Computed values

Formula, Symmetry, Theory, Remark, Magnetization M [μB per atom]
Sc2TaAlC2, "P63/mmc, #194", PBEsol, -, 0.00
Ba2YbPt2, "Immm, #71", r2SCAN, the magnetic order is undecided, 0.00
ordered Nb3Sn0.25Ge0.75, "Fm-3, #202", r2SCAN, -, 0.00
BaPtAs, "P63/mmc, #194", r2SCAN, -, 0.00